Computed values

calcium magnesium mercury oxide (CaMg7Hg8O16) (#12); PBEsol; energy of formation: -1.60 eV per atom
nickel cobalt oxide (NiCo3O8) (#166); r2SCAN+U+rVV10; energy of formation: -0.77 eV per atom
lanthanum tungsten oxide (La5W2O12) (#12); r2SCAN; energy of formation: -3.28 eV per atom
Mn2CrSbO6 (#146); r2SCAN+U; energy of formation: -2.03 eV per atom